Crystal & Space group & System & Functional & Formation energy per atom [eV atom⁻¹] & observed \\
\hline
Na2PdC4 & P21/c & - & HSE06 hybrid DFT & 0.32 & - \\
Be4 Ge1 Te5 & P3m1 & - & r2SCAN+rVV10 & -0.34 & - \\
ThCr2Si2-type TlCo2S2 & I4/mmm & - & r2SCAN meta-GGA & -0.38 & - \\
cadmium cyanamide (CdCN2) & R-3m & - & r2SCAN+D4 & -0.05 & - \\
Co1 Er1 Sb1 & F-43m & - & DFT (PBEsol) & -0.64 & - \\
HeB12 & R-3m & - & r2SCAN meta-GGA & 0.12 & - \\
Na5C8S2 & Amm2 & no spin & r2SCAN meta-GGA & -0.46 & - \\
Ga1 La2 Li2 Pr4 & I4/mmm & - & DFT (PBEsol) & -0.05 & - \\
C2 Mo2 N4 Nb1 Ta3 & P3m1 & - & r2SCAN meta-GGA & -0.89 & - \\
N1 Na2 & Immm & - & rev-vdW-DF2 & -0.03 & - \\
stannite Ag2CdGeSe4 & I-42m & - & r2SCAN meta-GGA & -0.37 & - \\
Ag1 Au1 I2 & Ibam & - & HSEsol & -0.21 & - \\
Nb2 Sn1 Ta1 & Cmcm & - & r2SCAN meta-GGA & -0.15 & - \\
Al2 Au2 Nd1 & P4/nmm & - & r2SCAN meta-GGA & -0.82 & - \\
Ca1 Cd1 S1 Se1 & R3m & - & HSE06+D3 & -1.51 & - \\
HgCd3Se8 & R-3 & - & r2SCAN+rVV10 & -0.37 & - \\
Be4 Cu1 O5 & P4_2/mmc & - & r2SCAN+U & -2.58 & - \\
Cu1 O1 Tl1 & I-4m2 & - & r2SCAN+U & -0.64 & - \\
pyrochlore Y2Ti2O7 & Fd-3m & - & HSEsol & -3.61 & formation enthalpy -3874 kJ/mol (298 K) \\
As2 Cd3 Ga2 P2 S4 Si2 & P2 & - & r2SCAN meta-GGA & -0.55 & - \\
Ge3 Nb12 Sn1 & R-3c & - & r2SCAN meta-GGA & -0.30 & - \\
Cs2 Si1 Te3 & C2/m & - & r2SCAN+rVV10 & -0.84 & - \\
selenium (Se) & P2/c & - & r2SCAN+rVV10 & 0.02 & Se (amorphous, vitreous): formation enthalpy 0.0518 eV/atom (298 K) \\
FeIr & P4/mmm & - & r2SCAN meta-GGA & -0.20 & - \\
Au1 Pt2 Sb2 Sc3 Si1 & Imm2 & - & r2SCAN meta-GGA & -1.12 & - \\
Ir1 S2 Se1 Y1 & Pnma & - & HSE06+D3 & -1.47 & - \\
In2 O12 Ti5 & C2/m & - & revTPSS & -2.69 & - \\
Li1 Ni4 O5 & C2/m & - & r2SCAN meta-GGA & -1.30 & - \\
Sn2GeRuS4 & P1 & - & r2SCAN meta-GGA & -0.40 & - \\
Ca1 P5 Zr4 & R-3m & - & r2SCAN meta-GGA & -1.51 & - \\
B2 Li1 Mg1 & R3m & - & r2SCAN meta-GGA & -0.13 & - \\
Al10 Fe21 Ta9 & P4/m & - & r2SCAN meta-GGA & -0.24 & - \\